Q: What does MACE-MPA-0 (machine-learned potential) give for In2CS in I-42d (+3% uniaxial strain along [110])?
A: The volume is 21.0 Å³/atom.

Task: estimate the r2SCAN+D3(BJ) result for Sb₆S₂Te₇ in C2/m.
Answer: volume 31.0 Å³/atom